Crystal & Space group & Case & Functional & Result \\
\hline
PbAg$_4$BaS$_4$ & P$\bar{3}$m1, No. 164 & element: Ag & harmonic phonons (PBEsol, with r²SCAN's Born charges) & 1D u$_{rms}$ (Ag, 0 K, PBEsol) 0.0521 angstrom; 1D u$_{rms}$ (Ag, 298 K, PBEsol) 0.149 angstrom \\
PtMnK$_4$S$_4$ & C2/c, No. 15 & - & r²SCAN & maximum magnetic moment on an individual atom 4.12 Bohr magnetons; volume magnetization μ$_{0M}$ 0.00 T; magnetic energy difference ΔE = E$_{other}$ − E$_{FM}$ (lowest-energy other order) -2.4 meV per magnetic atom \\